Simulation summary

At the transition-state theory on HSE06-D3(BJ)//r2SCAN+rVV10 (no better than guessing on published processes) level, the initial uptake of Si2H6 with no inhibitor on bare Si(100), with buckled dimers (p(2×2)) versus methylated amorphous SiO2 (a model of SiOCH), with 2.8 Si-CH3 and 1.4 OH per nm² (precursor pressure at the surface 10 Pa) (remark: r2SCAN+rVV10 missed its lab check on sticking probabilities; first steps on ideal surfaces, not a film's selectivity; one patch of a glass that a learned potential made; the limits are for a further step that takes 1 s or no time; the slab may have a lower form; this approach missed its lab check on selectivity) shows a lower bound on log10 of the ratio of the uptake rate on bare Si to that on SiOCH at 500 °C of 8.8, a lower bound on log10 of the ratio of the uptake rate on bare Si to that on SiOCH at 600 °C of 7.1, an upper bound of log₁₀ of the uptake rate on bare silicon relative to SiOCH at 500 °C of 10.2 and an upper bound of log₁₀ of the uptake rate on bare silicon relative to SiOCH at 600 °C of 9.0.